Task: estimate the HSE06 hybrid DFT result for substitutional potassium on the lithium site (KLi) in Cu1 Li1 O4 Sr2 (space group P4/mmm, #123) (1 out of 4) (remark: doubtful).
Answer: theoretical largest eigenvalue gap in the neighborhood of the Fermi level 1.735 eV